Calculated properties

PBE0-D3(BJ) predicts that the gas-phase reaction AlMe2(OiPr) + NH3 → AlMe(NH2)(OiPr) + CH4 has a magnitude of the transition state's imaginary frequency of 1415 cm-1, a N-H distance in the transition state (breaking bond) of 1.334 Å, a Al-C distance in the transition state (breaking bond) of 2.174 Å, a C-H distance in the transition state (forming bond) of 1.428 Å and a Al-N distance in the transition state (forming bond) of 1.899 Å.

r2SCAN predicts that substitutional Cl on the O site in amorphous In-Zn-O (In:Zn = 1:3) (charge +1, as a chloride ion, with Cl bonded to Zn at 2.32 Å, Zn at 2.45 Å, Zn at 2.54 Å) (remark: a learned potential made the glass) has a highest harmonic wavenumber of the defect's atoms, with the host held of 251 cm-1 and a Bader charge of that Cl of -0.66 e.

PBE0-D3(BJ)/SMD//B3LYP-D4 with 12 explicit outer waters gives the aqueous equilibrium [Ni(H2O)6]²⁺ + C3H5O3⁻ ⇌ [Ni(C3H5O3)(H2O)4]⁺ + 2 H2O (ligand, in any protonation state: L-lactate) (remark: the same calculation in ωB97M-V/SMD missed its lab check; the method's mean absolute error on like measurements is 2.2 log units) a log10 of the binding constant at 25 °C of 7.2.

HSE06 gives the O_C-B_C associate in 3C-silicon carbide in F4̄3m, cubic (most stable geometry for each charge state) (remark: not checked against measurements) a change in formation energy at a hydrostatic volume change of -1.5% (charge +1, Fermi level at the valence band top) of 79 meV, a change in formation energy at a hydrostatic volume change of +1.5% (charge +1, Fermi level at the valence band top) of -82 meV, a change in formation energy at -2% biaxial strain in the (001) plane in the most favourable orientation (charge +1, Fermi level at the valence band top) of 161 meV, a change in formation energy at +2% biaxial strain in the (001) plane in the most favourable orientation (charge +1, Fermi level at the valence band top) of -42 meV, a change in formation energy at -1% strain under uniaxial stress along [110] in the most favourable orientation (charge +1, Fermi level at the valence band top) of 85 meV and a change in formation energy at +1% strain under uniaxial stress along [110] in the most favourable orientation (charge +1, Fermi level at the valence band top) of -30 meV.